Calculations on Fe3CoNi [P4mm, #99] with HSE06 yield a density of states within about 0.2 eV of the Fermi level of 0.466 states/eV per atom, a spin polarisation near the Fermi level of -57.74 % and a largest spin moment on one atom of 3.134 μB. With vdW-DF3-opt2, we obtain for Nb4WMo5 [P4/mmm] a density of states within about 0.2 eV of the Fermi level of 0.606 states/eV per atom. Calculations on the Ag4In5(100) surface [C2/m, #12] (slab thickness = 10.0 Å) with HISS (remark: doubtful) yield a density of states within about 0.2 eV of the Fermi level of 0.238 states/eV per atom. Calculations on the (001) surface of HfTiAuN [Cmcm] (6.4 Å film) with TM yield a density of states within about 0.2 eV of the Fermi level of 0.620 states/eV per atom. Calculations on the (110) surface of Ag2Cu7 [I4/mmm] (7.7 Å film) with PBEsol yield a density of states within about 0.2 eV of the Fermi level of 0.311 states/eV per atom. Calculations on the Co2PdNi4(11-20) surface [R3m, #160] (slab thickness = 6.3 Å) with r2SCAN yield a density of states within about 0.2 eV of the Fermi level of 0.998 states/eV per atom, a spin polarisation near the Fermi level of -70.84 % and a largest spin moment on one atom of 2.067 μB. With HSE06, we obtain for a (11-20)-cut slab of aluminum diboride (AlB2) (approximately 8 Å thick) a density of states within about 0.2 eV of the Fermi level of 0.148 states/eV per atom. With PBEsol, we obtain for the (10-10) surface of HfZr2 [P6/mmm] (8.6 Å film) a density of states within about 0.2 eV of the Fermi level of 1.338 states/eV per atom.